compound & space group & case & method & remark & result \\
\hline
SnPS3 & - & Tl_Sn in a sheet, 16.7% Tl-doped & hybrid DFT (HSE06) & doubtful: the k-mesh, or the interpolation on it, may be too coarse & E_vac − E_VBM 5.96 eV \\
AgTeCl3F3 & Fmm2 & - & hybrid DFT (HSE06) & doubtful: it includes the strain energy of another functional's geometry & ΔH_mix relative to AgTeF6 (Fm-3m) and AgTeCl6 (Fm-3m) -6.532 meV per atom \\
Pd2Ni2AgIn5 & P3m1 & neutral In vacancy (site 5 of 5), 30-atom cell & HISS & - & density of states within about 0.4 eV of the Fermi energy 0.347 states/eV per atom \\
Y6SiS5 & C2/m & In_Y (site 1 of 2), site fraction 1/18 & WC & doubtful: it includes the strain energy of another functional's geometry & substitutional energy 3.52 eV \\